Task: estimate the WC result for hexagonal Hf₄C₂SbAs (P6̄m2).
Answer: average DOS within approximately ±0.4 eV of the Fermi level 0.429 states/eV per atom